Computed values

Compound, System, Theory, Remark, Result
amorphous In-Ga-Zn-O (In:Ga:Zn = 1:4:1), "Ga atom (bonded to 4 O; to 5 O without the defect; 2.40 Å from the defect) at an O vacancy (charge 0; the missing O was bonded to 3 Ga and 1 Zn; nearest metals Ga at 1.4 Å, Ga at 1.8 Å, Ga at 2.4 Å, Zn at 2.5 Å and Ga at 3.7 Å)", HSE06 on r²SCAN geometries, such values missed their lab check; a learned potential made the glass, C_Q (e²qQ/h) of ⁷¹Ga -16.6 MHz
amorphous In-Ga-Zn-O (In:Ga:Zn = 2:3:1), "Ga atom (bonded to 4 O; to 5 O without the defect; 3.54 Å from the defect) at interstitial H (charge -1; as H on metal; nearest metals Ga at 1.5 Å, Ga at 2.4 Å, Ga at 2.8 Å, Ga at 3.1 Å and Ga at 3.3 Å)", LAK on r²SCAN geometries, such values missed their lab check; a learned potential made the glass; usually not the lowest form at this charge; includes a lasting rearrangement of the glass, C_Q (e²qQ/h) of ⁷¹Ga 11.9 MHz
amorphous Ga-Zn oxide (Ga:Zn = 5:1), "Ga atom (bonded to 5 O at 1.80 to 2.29 Å), defect-free, quenched sample 3", HSE06 on r²SCAN geometries, such values missed their lab check; a learned potential made the glass, C_Q (e²qQ/h) of ⁷¹Ga 28.1 MHz
amorphous oxide of In and Ga in the atomic ratio 2:1, "Ga atom (bonded to 4 O; 3.33 Å from the defect) at interstitial H (charge -1; as H on metal; nearest metals In at 1.9 Å, In at 1.9 Å, Ga at 2.3 Å, In at 3.2 Å and Ga at 3.3 Å)", HSE06 on r²SCAN geometries, such values missed their lab check; a learned potential made the glass; usually not the lowest form at this charge, C_Q (e²qQ/h) of ⁷¹Ga 25.6 MHz
amorphous oxide of In and Ga in the atomic ratio 1:1, "Ga atom (bonded to 4 O; 3.12 Å from the defect) at interstitial H (charge -1; as a hydroxyl; nearest metals Ga at 2.6 Å, In at 2.6 Å, In at 2.6 Å, Ga at 3.1 Å and In at 3.2 Å)", DFT-r2SCAN, "such values missed their lab check; a learned potential made the glass; it may ionize in a larger cell; metals trap two of the electrons, and in HSE06 such forms are almost never as stable as charge +1; includes a lasting rearrangement of the glass", C_Q (e²qQ/h) of ⁷¹Ga 18.5 MHz; asymmetry ηQ of the quadrupole coupling tensor 0.86
amorphous oxide of Ga and Zn in the atomic ratio 1:2, "Ga atom (bonded to 4 O; 2.67 Å from the defect) at interstitial H (charge -1; as H on metal; nearest metals Zn at 1.6 Å, Zn at 1.7 Å, Ga at 2.7 Å, Zn at 3.0 Å and Ga at 3.5 Å)", DFT-r2SCAN, such values missed their lab check; a learned potential made the glass; usually not the lowest form at this charge; includes a lasting rearrangement of the glass, C_Q (e²qQ/h) of ⁷¹Ga 18.8 MHz; asymmetry ηQ of the quadrupole coupling tensor 0.70
amorphous oxide of In and Ga in the atomic ratio 1:5, "Ga atom (bonded to 5 O; 3.40 Å from the defect) at an O vacancy holding one H (charge +1; as H on metal; the missing O was bonded to 3 Ga; nearest metals Ga at 1.9 Å, Ga at 2.2 Å, Ga at 2.5 Å, Ga at 3.4 Å and Ga at 3.4 Å)", DFT-r2SCAN, such values missed their lab check; a learned potential made the glass; includes a lasting rearrangement of the glass, C_Q (e²qQ/h) of ⁷¹Ga 11.7 MHz; asymmetry ηQ of the quadrupole coupling tensor 0.26
amorphous In-Ga-Zn-O (In:Ga:Zn = 10:1:1), "Ga atom (bonded to 5 O at 1.89 to 2.00 Å), pristine, quenched model 6", DFT-r2SCAN, such values missed their lab check; a learned potential made the glass, C_Q (e²qQ/h) of ⁷¹Ga 23.5 MHz; asymmetry ηQ of the quadrupole coupling tensor 0.21
amorphous Ga₂O₃, "Ga atom (neighbours O at 1.90, 1.90, 1.93, 2.01 and 2.03 Å; nearest metal Ga at 2.86 Å; 3.57 Å from the defect) at an O vacancy (charge +2; the missing O was bonded to 3 Ga; nearest metals Ga at 1.4 Å, Ga at 2.0 Å, Ga at 2.3 Å, Ga at 2.7 Å and Ga at 3.3 Å)", LAK on r²SCAN geometries, such values missed their lab check; a learned potential made the glass, C_Q (e²qQ/h) of ⁷¹Ga -18.0 MHz; asymmetry ηQ of the quadrupole coupling tensor 0.87
amorphous In-Ga-Zn-O (In:Ga:Zn = 1:3:2), "Ga atom (neighbours O at 1.83, 1.84, 1.85 and 1.85 Å; nearest metal Zn at 2.90 Å; 2.33 Å from the defect) at an O vacancy (charge +2; the missing O was bonded to 1 In, 2 Ga and 1 Zn; nearest metals In at 2.0 Å, Ga at 2.3 Å, Zn at 2.4 Å, Ga at 2.4 Å and In at 2.7 Å)", DFT-r2SCAN, "such values missed their lab check; a learned potential made the glass; includes a lasting rearrangement of the glass; the sign means little, as η is near 1", C_Q (e²qQ/h) of ⁷¹Ga -7.4 MHz; asymmetry ηQ of the quadrupole coupling tensor 0.95
amorphous oxide of Ga and Zn in the atomic ratio 1:1, "Ga atom (bonded to 4 O at 1.77 to 1.90 Å), pristine, quenched model 4", HSE06 on r²SCAN geometries, such values missed their lab check; a learned potential made the glass, C_Q (e²qQ/h) of ⁷¹Ga -27.3 MHz
amorphous In-Ga-Zn oxide (In:Ga:Zn = 3:2:1), "Ga atom (bonded to 4 O; to 5 O without the defect; 3.50 Å from the defect) at an O vacancy holding two H (charge 0; as two H on metals; the missing O was bonded to 2 In and 2 Ga; nearest metals Ga at 1.6 Å, Ga at 1.9 Å, In at 2.9 Å, In at 3.4 Å and In at 3.5 Å)", DFT-r2SCAN, such values missed their lab check; a learned potential made the glass; includes a lasting rearrangement of the glass, C_Q (e²qQ/h) of ⁷¹Ga 24.3 MHz; asymmetry ηQ of the quadrupole coupling tensor 0.29
amorphous oxide of In and Ga in the atomic ratio 1:2, "Ga atom (bonded to 5 O; 2.32 Å from the defect) at an O vacancy with two H 3.5 and 4.1 Å away (charge 0; as two H on metals; the missing O was bonded to 1 In and 2 Ga; the metals nearest to the vacant site are Ga at 2.0 Å, In at 2.0 Å, Ga at 2.3 Å, In at 3.0 Å and In at 3.5 Å)", LAK on r²SCAN geometries, such values missed their lab check; a learned potential made the glass, C_Q (e²qQ/h) of ⁷¹Ga -20.6 MHz
amorphous oxide of Ga and Zn in the atomic ratio 2:1, "Ga atom (bonded to 4 O at 1.83 to 1.90 Å) (the 3rd highest in coupling of 3 such), pristine, quenched model 6", HSE06 on r²SCAN geometries, such values missed their lab check; a learned potential made the glass, C_Q (e²qQ/h) of ⁷¹Ga -16.9 MHz
amorphous Ga-Zn oxide (Ga:Zn = 1:5), "Ga atom (bonded to 4 O; 3.97 Å from the defect) at interstitial H (charge -1; as a hydroxyl; nearest metals Zn at 2.5 Å, Zn at 2.6 Å, Zn at 2.7 Å, Zn at 2.8 Å and Zn at 2.9 Å)", HSE06 on r²SCAN geometries, "such values missed their lab check; a learned potential made the glass; metals trap two of the electrons, and in HSE06 such forms are almost never as stable as charge +1; includes a lasting rearrangement of the glass", C_Q (e²qQ/h) of ⁷¹Ga 21.1 MHz
amorphous In-Ga-Zn-O (In:Ga:Zn = 1:2:1), "Ga atom (bonded to 4 O and 1 H; to 4 O without the defect; 1.80 Å from the defect) at an O vacancy holding one H (charge -1; as H on metal; the missing O was bonded to 1 In and 2 Ga; nearest metals Ga at 1.9 Å, Ga at 1.9 Å, Zn at 3.0 Å, Ga at 3.1 Å and Ga at 3.2 Å)", HSE06 on r²SCAN geometries, "such values missed their lab check; a learned potential made the glass; it may ionize in a larger cell; metals trap two of the electrons, and in HSE06 such forms are almost never as stable as charge +1; includes a lasting rearrangement of the glass", C_Q (e²qQ/h) of ⁷¹Ga 14.2 MHz